| formula | case | theory | remark | common logarithm of the fraction of sites occupied by the intact molecule at equilibrium at 250 °C, disregarding reactions |
|---|---|---|---|---|
| methylated a-SiO2 (SiOCH model) with 2.8 Si-CH3 and 1.4 OH per nm² | H2O adsorbed on a full inhibitor layer of butylphosphonic acid (bound by BuPO3H2 + OH* → PC4H10O3* + H2O; 0.7 per nm²), 1.45 nm² supercell, gas pressure 10 Pa | transition-state theory on HSE06-D3(BJ)//r2SCAN+rVV10 | r2SCAN+rVV10 missed its lab check on layers' densities and losses; one patch of a glass that a learned potential made; the slab may have a lower form | -7.2 |
| amorphous Si3N4 with 4.3×10¹⁴ cm⁻² NH2 and 4.3×10¹⁴ cm⁻² NH | octylphosphonic acid adsorbed, 2.33 nm² supercell, gas pressure 10 Pa | transition-state theory on ωB97M-V//r2SCAN+rVV10 | not checked against measurements; one patch of a glass that a learned potential made; the slab has a lower form | -0.5 |